BiSb3O8 (C2); HSE06 (remark: doubtful: it includes the strain energy of another functional's geometry); mixing energy relative to BiO2 and SbO2 in the C2/c structure -116.4 meV atom⁻¹